We ran BEEF-vdW on rev-vdW-DF2 geometries on an ordered monolayer of the carboxylic acid C12H24O2 (R-COOH → RCOO* + H*, R = undecyl, H* on a surface anion) on bare monoclinic WO3(001) (3.69 molecules per nm², 2 per cell) (remark: this kind of calculation missed its lab check; such changes were mostly too negative; protons moved, so the layer isn't quite the equation's product) and found that its Φ_coated − Φ_uncoated (step in E_vac at zero band bending) is -1.96 eV.

When oP10-CrB4 (structure optimized with r2SCAN, axes chosen so that b > a > c) is calculated with r²SCAN, the vF (Fermi-surface average) is 4.52 ×10⁵ m/s.

When an O atom (bonded to 3 In; 3.62 Å from the defect) at interstitial H (charge -1; as a hydroxyl; nearest metals Zn at 2.4 Å, Zn at 2.5 Å, In at 2.7 Å, In at 2.7 Å and In at 3.5 Å) in amorphous In-Zn oxide (In:Zn = 5:1) is calculated with r²SCAN (remark: such values missed their lab check; a learned potential made the glass; it may ionize in a larger cell; metals trap two of the electrons, and in HSE06 such forms are almost never as stable as charge +1; includes a lasting rearrangement of the glass), the ¹⁷O quadrupolar coupling constant C_Q is 4.84 MHz and the asymmetry parameter η of the electric field gradient tensor is 0.80.

When the gas-phase reaction cyclo[CH(CH(CH3)2)CH2CH2CH(CH3)CH2CH2] → cyclo[CH(CH3)CH2CH2CH(CHCH3)CH2CH2] + CH3 is calculated with rev-vdW-DF2//PBE0-D3(BJ) (remark: not checked against measurements), the enthalpy of reaction at 298 K is 347.6 kJ mol⁻¹.